First-principles data

Task: estimate the r2SCAN meta-GGA result for rock salt SrSe.
Answer: orientationally averaged effective hole mass (harmonic average) 0.467 m0 and melting temperature T$_m$ 2485 K
In experiments on it, the melting point is 1873 K (phase diagram).

Task: estimate the PET-OMat-S (machine-learned potential) result for Sn2GeSi3N8 (space group C2).
Answer: bulk modulus B$_0$ 190 GPa